[BEEF-vdW on rev-vdW-DF2 geometries] unmodified gold (111), ordered monolayer of the carboxylic acid C13H10O2 (R-COOH → RCOO* + ½ H2, R = biphenyl-4-yl), molecular coverage 3.43 nm⁻², 1 per periodic cell (remark: not checked against measurements; without the herringbone reconstruction): ΔE_rxn per molecule (vs uncoated surface + gas, negative if favourable) = 0.18 eV, surface work function prior to functionalisation = 5.37 eV
[r2SCAN] an extra Zr atom in hydrogenated amorphous silicon nitride (SiN:H) with 20% H, charge 0, mean over cells' lowest sites (remark: this method missed its lab check; the glass is a bond-switching model; the guest binds to a flaw of the glass in some cells): nearest-neighbor distance of Zr = 1.83 Å
[r²SCAN with HSE06 band edges] Ga3AlP4 (P-43m), Sn at the Ga position, ordered alloy (remark: a further charge may be stable; this method missed its lab check): highest stable charge state = 1 e, minimum stable charge q_min = 0.00 e
[r2SCAN] amorphous In-Ga-Zn oxide (In:Ga:Zn = 3:2:1), O atom (bonded to 2 In and 2 Ga; to 2 In and 1 Ga without the defect; 2.86 Å from the defect) at an O vacancy holding one H (charge -1; as H on metal; the missing O was bonded to 2 In, 1 Ga and 1 Zn; nearest metals Zn at 1.8 Å, Ga at 2.0 Å, In at 2.2 Å, In at 2.6 Å and In at 3.3 Å) (remark: such values missed their lab check; a learned potential made the glass; it may ionize in a larger cell; metals trap two of the electrons, and in HSE06 such forms are almost never as stable as charge +1; includes a lasting rearrangement of the glass): nuclear quadrupole coupling constant C_Q of ¹⁷O = 3.05 MHz, quadrupole asymmetry parameter η = 0.77
[harmonic transition-state theory on optB88-vdW//rev-vdW-DF2] surface reaction ScBr3* + H* → ScBr2* + HBr* on an Al/Sc-terminated Al3Sc(111) slab precovered with 10.3 H adatoms per nm², in-plane cell area 1.16 nm² (remark: the same calculation in rev-vdW-DF2 missed its lab check on clean surfaces' barriers; the layer rearranges into a higher form than its reference, and a lower one may exist; the path's real top is probably higher; only an estimate, as no saddle converged; may be too fast, as any rise to the separated fragments isn't counted): log10 of the forward rate constant in s⁻¹ at 200 °C, per site at unit coverages = -12.9, log10 of the forward rate constant in s⁻¹ at 300 °C, per site at unit coverages = -8.3, log10 of the forward rate constant in s⁻¹ at 400 °C, per site at unit coverages = -5.0
[PW6B95-D3(BJ)//ωB97X-D3(BJ)] gas-phase ligand exchange between PtF6 and Ga(CH3)3 to form Pt(CH3)F5 and Ga(CH3)2F (remark: not checked against measurements; a species has a lower, rearranged form; strong spin-orbit coupling is left out; a species is a high-lying triplet, not what would really form): 298 K reaction enthalpy = -238.4 kJ mol⁻¹
[ωB97X-D3(BJ)] the gas-phase protolysis SiH2Cl2 + CH3SH → SiH2ClSCH3 + HCl: ΔS‡ (298 K, 1 bar, singlet path, vs. separated reactants) = -160.6 J/(mol K), zero-point energy correction to the activation enthalpy from separated reactants (singlet pathway) = -0.8 kJ mol⁻¹
[PBEsol] one-third dissociated H2S monolayer on zinc-blende ZnS(110) (one molecule per surface Zn, fragments SH and H), band of the S-H stretch of weakly hydrogen-bonded SH2 bonded to Zn (the higher in wavenumber of 2 such; one mode per cell) at the reacting site before the step S-H* + HfCl4 → S-HfCl3* + HCl, in-plane cell area of 1.2 nm² (remark: not checked against measurements): integrated IR absorption intensity per cell, polarised along the surface normal = 0.2 km/mol
[ωB97M-V/C-PCM//B3LYP-D4] HF2⁻-driven Si-O bond-breaking step of Si(CH3)2-O within the low-k organosilicate model ring Si(CH3)2O(SiH2O)3, in water, 3 additional explicit water molecules, 1 M etchant, associative mechanism (remark: this method missed its lab check): relative Gibbs energy of the pre-reactive complex (25 °C, separated reactants as zero) = 38.8 kJ mol⁻¹, ΔG_TS1 relative to the sum of the isolated reactants (Si–F bond making, T = 25 °C) = 79.5 kJ mol⁻¹, G_rel of the intermediate (adduct, 25 °C, separated reactants as reference) = 74.9 kJ mol⁻¹, product-complex free energy at 25 °C, referenced to the free reactants = 38.3 kJ mol⁻¹
[ωB97X-D3(BJ)] gas-phase ligand exchange between SiBr3CH3 and Al(CH3)3 to form SiBr2(CH3)2 and Al(CH3)2Br: ΔS‡ (298 K, 1 bar, singlet path, vs. separated reactants) = -195.7 J/(mol K), zero-point energy correction to the activation enthalpy from separated reactants (singlet pathway) = 9.6 kJ mol⁻¹
[HSE06 ΔSCF on r²SCAN geometries] amorphous oxide of In and Zn in the atomic ratio 5:1, In atom (neighbours O at 2.14, 2.15, 2.16 and 2.26 Å; H at 1.79 Å; nearest metal Zn at 3.04 Å; 1.79 Å from the defect) at an O vacancy holding one H (charge +1; as H on metal; the missing O was bonded to 4 In; nearest metals In at 2.0 Å, In at 2.4 Å, In at 2.4 Å, In at 2.9 Å and In at 3.4 Å) (remark: not checked against measurements; a learned potential made the glass; without the cell's charged background, about 0.2 eV higher per unit of positive charge): In 3d BE shift vs. mean In BE of the defect-free film = 0.16 eV
[HSE06 on r²SCAN geometries] amorphous oxide of In and Ga in the atomic ratio 3:1, In atom (bonded to 5 O; 3.78 Å from the defect) at interstitial H (charge +1; as a hydroxyl; nearest metals In at 2.5 Å, In at 2.7 Å, In at 2.9 Å, In at 3.2 Å and In at 3.3 Å) (remark: such values missed their lab check, which had only other elements; a learned potential made the glass): ¹¹⁵In quadrupolar coupling constant C_Q = 330 MHz
[r²SCAN+rVV10 with HSE06 band edges] monoclinic As2Se3 (P21/c), Sc on As's site, on the 4e site with 3 Se neighbours at a mean 2.42 Å, in the growth that favours it most, with chemical potentials relative to the elements of -4.61 eV for Sc and 0 eV for As (remark: not checked against measurements): formation energy E_f of the defect with charge +2 for a Fermi level at the top of the valence band = 0.94 eV, formation energy E_f of the defect with charge +1 for a Fermi level at the top of the valence band = 1.17 eV, formation energy E_f of the defect with charge 0 for a Fermi level at the top of the valence band = 1.30 eV, formation energy E_f of the defect with charge -1 for a Fermi level at the top of the valence band = 3.02 eV, defect formation energy E^f for a mid-gap Fermi level = 1.30 eV
[rev-vdW-DF2] reaction Ir(MeCp)(cod)* → Ir(cod)* + (MeCp)* on Ir(211) precovered with 7.7 NH per nm², 1.82 nm² cell, cod: 1,5-cyclooctadiene (remark: this method missed its lab check on clean surfaces' barriers; any barrier to entering the layer is left out): apparent activation barrier, referenced to the gas-phase reactant = -0.26 eV
[HSE06 on r²SCAN geometries] amorphous oxide of In and Ga in the atomic ratio 2:1, O atom (bonded to 2 In and 1 Ga; to 2 In and 2 Ga without the defect; 2.83 Å from the defect) at interstitial H (charge +1; as a hydroxyl; nearest metals In at 2.5 Å, In at 2.6 Å, In at 2.8 Å, Ga at 2.9 Å and In at 3.0 Å) (remark: such values missed their lab check; a learned potential made the glass; includes a lasting rearrangement of the glass): nuclear quadrupole coupling constant C_Q of ¹⁷O = 6.09 MHz
[RPBE//rev-vdW-DF2] MoBr3(ads) → MoBr2(ads) + Br(ads) on Mo3Si(110) (Si termination, Si precoverage 17.7 nm⁻²), in-plane cell area 1.35 nm² (remark: the surface itself rearranges; the search may have missed a lower arrangement of the layer): reverse activation energy relative to the separately adsorbed products = 0.27 eV, ΔEa,app (covered − clean), with gas-phase reference states = -0.13 eV
[r²SCAN molecular dynamics] aluminum (110) (clean starting surface, added fluorine coverage 6.7 nm⁻²), recoil ejection of AlF from the surface, AlF recoiling as a unit along the outward normal, bound to the surface by 4 Al–F bonds, its Al initially 1.64 Å below the uppermost atom, 0.90 nm² supercell at 0 K (remark: this method missed its lab check on differences between elements' cohesive energies; the threshold for a recoil of one of its atoms alone could be quite different): minimum recoil energy for ejection = 7.88 eV, Eth(recoil)/E_removal(frozen atoms) = 1.17
[HSE06] HfZrO4 (Pc), Rh at the Hf position, polar orthorhombic phase, Hf and Zr in alternate (001) planes, charge -2, spin 1/2, about C1 symmetry, nucleus: O with 2 Zr at 2.14 to 2.22 Å, 1 Rh at 2.15 Å and 1 Hf at 2.22 Å, 2.15 Å from the atom with the most spin: ¹⁷O A_iso = -9.01 MHz, A_dip(¹⁷O) (A∥ = A_iso + 2A_dip) = -1.30 MHz, nuclear quadrupole coupling constant of ¹⁷O = -1.76 MHz, η = 0.76, spin-up minus spin-down electron count in the atom's Voronoi cell = 0.005 electrons, integrated s spin density inside the atomic PAW sphere = 0.001 electrons
[RPBE//r²SCAN+rVV10] clean mixed-dimer GaP(001)-2×4, reaction H2S(g) → SH* + H* (dissociative adsorption; SH goes to the Ga atom and H to the P atom) at the two atoms of one dimer (bare Ga and bare P), in-plane supercell area of 2.36 nm² (remark: not checked against measurements): adsorption energy E_ads of the reactant (negative = exothermic) = -0.19 eV, reaction energy relative to the separated reactants = -0.82 eV
[r2SCAN] amorphous oxide of In and Ga in the atomic ratio 1:5, O atom (neighbours Ga at 1.86 Å (which has 5 O), Ga at 1.89 Å (5 O), Ga at 1.91 Å (4 O)), defect-free, melt-quenched sample 6 (remark: not checked against measurements; a learned potential made the glass): O 1s XPS binding energy shift (initial-state approximation) referenced to the mean of all O sites in the defect-free film = 0.40 eV
[PBEsol on HSE06 geometries] SiO2 on Si(110), Si dangling bond (backed by two O and one Si) with added NH2 (charge 0; 1.7 Å into the amorphous SiO2 from the interface; nearest its centre are N at 0.3 Å, H at 1.1 Å and H at 1.1 Å) in a stack (remark: atoms' shifts narrowly missed their lab check; one small model of the interface): initial-state O 1s binding energy shift due to the defect, for a single atom 4.3 Å from the defect centre = 0.06 eV
[PW6B95-D3(BJ)//ωB97X-D3(BJ)] the gas-phase ligand exchange PtHF5 + SiH4 → PtH2F4 + SiH3F (remark: not checked against measurements; a species has a lower, rearranged form; strong spin-orbit coupling is left out): 298 K reaction enthalpy = -574.8 kJ mol⁻¹
[ωB97M-V//ωB97X-D3(BJ)] protolytic cleavage of a ligand from RhCl(CO)2 by CH3C(O)OH yielding Rh(CH3C(O)O)(CO)2 and HCl in the gas phase (remark: this method missed its lab check on activation energies): H(TS) − H(separated reactants) at 298 K on the singlet (S = 0) surface = -26.7 kJ mol⁻¹
[r2SCAN] rutile (TiO2), Co at the Ti position, N↑ − N↓ equivalent to 1 μB at q = 0 and 2 μB at q = -1, higher-lying local minimum at q = -1 (remark: the same atoms are lower as another defect; a lower electronic state was found; depends on the cell's size; such values missed their lab check): E(q = 0, Req of q = -1) − E(q = 0, Req of q = 0) = 0.82 eV, Huang–Rhys factor on the q = 0 potential energy surface, starting from the q = -1 structure = 19, effective vibrational energy ħΩ of the charge 0 state along the 0/-1 configuration coordinate = 34 meV, E(q = -1, Req of q = 0) − E(q = -1, Req of q = -1) = 0.89 eV, Huang–Rhys factor on the q = -1 potential energy surface, starting from the q = 0 structure = 20, effective vibrational energy ħΩ of the charge -1 state along the 0/-1 configuration coordinate = 37 meV